Simulation summary

Compound & Space group & Method & Spin splitting between the valence band edges [eV] & Onset of opposite-spin states above the bottom of the conduction band [eV] \\
\hline
triclinic F$_6$RuSr & P$\bar{1}$, triclinic & r2SCAN meta-GGA & 0.73 & 1.87 \\
Rb2AmP4O12 & I-4 & r2SCAN meta-GGA & 5.66 & 0.11 \\
trigonal KMo$_2$O$_8$Pu & P$\bar{3}$m1, trigonal & r²SCAN+U & 3.01 & 0.25 \\
LuFe4Cm3O12 & Pm & r²SCAN+U & 0.07 & 0.00 \\